Simulation summary

According to r²SCAN+rVV10, t-phase HfO$_{2}$ (P42/nmc) with 6.25% Ca (cation-site basis) and 3.12% compensating O vacancies (O-site basis) (epitaxially strained to the (111) plane of the polar phase at -2% biaxial strain, in its own lowest-energy orientation, single Hf$_{30}$Ca$_{2}$O$_{62}$ SQS) (remark: not checked against measurements; the tetragonal cell is distorted, and is tetragonal only on average) has a shortest edge of the pseudocubic cell of 5.065 Å, a middle edge of the pseudocubic cell of 5.095 Å and a longest edge of the pseudocubic cell of 5.118 Å.

According to HSE06 (relaxed in HSE06), a molecule of O$_{2}$ occupying an interstice in an amorphous oxide of In and Zn in the atomic ratio 5:1 (at a site beside a void where it rests at charge 0 as a triplet O2 molecule, with O bonded to In at 2.37 Å, In at 2.44 Å, and O bonded to no metal, Fermi level at the conduction band minimum, against O2 gas) (remark: a learned potential made the glass; not checked against measurements, and a related check on crystals missed; without dispersion; one site in one model; includes a lasting rearrangement of the glass) has a formation energy (charge -1) of 0.76 eV.

According to harmonic transition-state theory on optB88-vdW//rev-vdW-DF2, cyclo[CCCHCHCHCH]* -> cyclo[CCCCHCHCH]* + H* on Al-terminated RuAl(100) (remark: the same calculation in rev-vdW-DF2 missed its lab check on barriers) has a log10 of the forward rate constant in s⁻¹ (200 °C) of -4.8, a log10 of the forward rate constant in s⁻¹ (300 °C) of -1.8, a log10 of the forward rate constant in s⁻¹ (400 °C) of 0.4 and a log10 of the backward rate constant in s⁻¹ (300 °C, per site at unit coverages) of 3.0.

According to ωB97M-V//ωB97X-D3(BJ), the gas-phase dissociative electron attachment e⁻ + SiF2(NHtBu) → SiF2⁻ + NHtBu (remark: not checked against measurements) has a thermochemical threshold energy at 0 K of 1.95 eV.

At the RPBE-D3//r²SCAN+rVV10 level, BH$_{3}$ adsorbed on silicon (100)-(2×1) terminated with one Cl per dimer atom (undissociated, 0.85 molecules/nm²) (remark: not checked against measurements; counts from the monomer, though the vapour can be largely dimers; at best metastable, as a reacted form is lower in r2SCAN+rVV10) shows an adsorption energy (negative if bound) of -0.15 eV.

According to HISS, fluorine in an interstitial position in IGZO (InGaZnO$_{4}$) (No. 10) (cation-ordered cell, M = 1 μB at charge 0, M = 0 μB at charge -1) (remark: this method missed its lab check) has a transition level above valence band (0/-1) of 1.43 eV and a transition level below conduction band (0/-1) of 2.61 eV.

At the HSE06 hybrid DFT level, the hydrogen-phosphorus pair (H$_\text{i}$–P$_\text{Si}$) in 4H-silicon carbide (global-minimum configuration found for each charge state) (remark: not checked against measurements) shows a relaxation volume (charge 0) of 0.0 Å³, a slope of the formation energy with tensile biaxial strain in the (001) plane (charge 0) of 19 meV/%, a slope of the formation energy with tensile strain under uniaxial stress along [100] (charge 0, minimum over orientations) of -2 meV/% and a slope of the formation energy with tensile strain under uniaxial stress along [100] (charge 0, maximum over orientations) of 12 meV/%.

According to rev-vdW-DF2, solid Cu(C7H10F6NO2)2 (C7H10F6NO2 has SMILES COCCNCC([O-])(C(F)(F)F)C(F)(F)F) (P$\bar{1}$ molecular crystal with 3 formula units in the primitive unit cell) has a density of 1.865 g/cm³ and a lowest optical phonon wavenumber at Γ of 23 cm-1.